Computed values

Calculations on the (001) surface plane of Ba3ScBi3 [Cmce] with r2SCAN+rVV10 yield a γ_surf of 0.40 J/m².
Calculations on the (010) surface plane of NaGdPd14S16 [C2] with r2SCAN meta-GGA (remark: perhaps lowered by a distortion) yield a γ_surf of 0.94 J/m².
Calculations on the (100) surface plane of LiHg32Be6MoSe40 [P-4] with r2SCAN+rVV10 yield a γ_surf of 0.42 J/m².
Calculations on the (101) surface of TiMoAl2 [I4/mmm] with r2SCAN meta-GGA yield a γ_surf of 2.12 J/m².